First-principles data

When LaLi<sub>2</sub>AlO<sub>4</sub> (No. 12) (under an applied pressure of 10 GPa) is calculated with PBEsol, the average electron effective mass is 0.95 m_e. Experimentally, Fe (Fm-3m) has a Young's modulus of 120 GPa (austenite (fcc), 1185 K, dynamic technique), a C11 of 154 GPa (fcc, 1428 K), a C12 of 122 GPa (fcc, 1428 K) and a C44 of 77 GPa (fcc, 1428 K). Experimentally, Fe (Im-3m) has a shear modulus of 83 GPa (298 K). When gamma-Fe is calculated with MEAM (force field) (remark: not the ground state), the G<sub>VRH</sub> is 42.90 GPa, the Young's modulus E in the Hill approximation is 118.8 GPa, the c<sub>11</sub> is 193.4 GPa, the c<sub>12</sub> is 162.0 GPa and the c<sub>44</sub> is 81.80 GPa. When FeZnSSe (No. 8) (under biaxial strain of +0.8% in the (001) plane) is calculated with PBE, the highest spin magnetic moment among all atomic sites is 3.127 Bohr magnetons, the strain energy E<sub>s</sub> is 0.853 meV per atom and the mean in-plane stress (negative in compression) is 0.914 GPa. When AlTaO<sub>4</sub> (No. 119) is calculated with PBEsol (remark: without LO-TO splitting), the maximum zone-center phonon frequency (no LO-TO splitting) is 732 cm-1.